Computed values

V3C2 (Cmcm), element: C, temperature: 1200, vacancies: 2 by PET-MAD, by classical dynamics (remark: an upper limit) => log₁₀ D_tr of C (or upper bound) at 1200 K for a vacancy fraction of 2% on its sublattice (universal-potential MD) -7.96 cm²/s